MnCsF4 (P4/n, no. 85)
functional: PBE+U
lattice parameter a: 8.113 Å
unit-cell parameter c: 6.476 Å
measured: a = 7.944 Å (tetragonal, 298 K, X-ray diffraction)

FeCu2GeS4 (I-42m, no. 121)
functional: PBEsol
ΔEf: -0.36 eV atom⁻¹